First-principles data

Compound; System; Method; Remark; Peak position of the electron-impact ionization cross section [eV]
gaseous COS; name: carbonyl sulfide; binary-encounter-Bethe (BEB) theory on Hartree-Fock orbitals with an ωB97M-V threshold; not checked against measurements; 78
gaseous Me2S2; name: dimethyl disulfide; binary-encounter-Bethe (BEB) theory on Hartree-Fock orbitals with an ωB97M-V threshold; not checked against measurements; 66
gaseous CF3CF=CH2; name: 2,3,3,3-tetrafluoropropene; binary-encounter-Bethe (BEB) theory on Hartree-Fock orbitals with an ωB97M-V threshold; not checked against measurements; 111
gaseous C2F5CH2OH; name: 2,2,3,3,3-pentafluoro-1-propanol; binary-encounter-Bethe (BEB) theory on Hartree-Fock orbitals with an ωB97M-V threshold; not checked against measurements; 116